r²SCAN run on 4H-SiC in P63mc, hexagonal, defect pair of a substitutional vanadium impurity at the Si site and a substitutional Sc impurity at the Si site, 4H polytype, charge state 0, first Si site: 4 C neighbours at 1.88–1.89 Å, second Si site: 4 C neighbours at 1.89–1.90 Å (remark: such values missed their lab check) finished: initial-state Si 2p core-level shift ΔEB with respect to the perfect crystal for the atom at 3.8 Å from the defect centre = 0.28 eV, ΔEB(Si 2p) relative to the perfect crystal (initial state, mean of 2 atoms 4.0 Å from the defect centre) = 0.18 eV, initial-state Si 2p core-level shift ΔEB with respect to the perfect crystal for the atom at 4.2 Å from the defect centre = -0.20 eV, ΔEB(Si 2p) relative to the perfect crystal (initial state, mean of 2 atoms 4.4 Å from the defect centre) = 0.18 eV